At the harmonic transition-state theory on rev-vdW-DF2 level, HCl* → Cl* + H* on O-precovered Mo(110) (10.7 O/nm²) (1.12 nm² cell) (remark: this method missed its lab check on clean surfaces' barriers; the layer has a lower arrangement that the search missed; any barrier to entering the layer is left out; the saddle is mainly another motion than the bond's breaking) shows a log10(reaction probability per collision from the gas) at 300 °C, site blocking by the layer ignored of -0.3.
According to r2SCAN-D4/SMD//B3LYP-D4, the cleavage of the Si–O bond by aqueous OH⁻ in the Si(OH)2F-OSi(OH)3 cluster model of SiO2 (4 further explicit waters, etchant at 1 mol/L, associative path) (remark: this method missed its lab check) has a free energy of the pre-reaction complex with respect to the isolated reactants at 25 °C of -46.6 kJ mol⁻¹, an activation free energy ΔG‡ from the isolated reactants to TS1 at 25 °C (H transfer with formation of the Si-O bond) of -18.6 kJ mol⁻¹, a Gibbs energy of the addition intermediate at 25 °C measured from the isolated reactants of -42.1 kJ mol⁻¹, a ΔG‡(TS2) with respect to the separated reactants for Si–O bond scission at 25 °C of -9.0 kJ mol⁻¹ and a ΔGPC relative to isolated reactants (T = 25 °C) of -36.6 kJ mol⁻¹.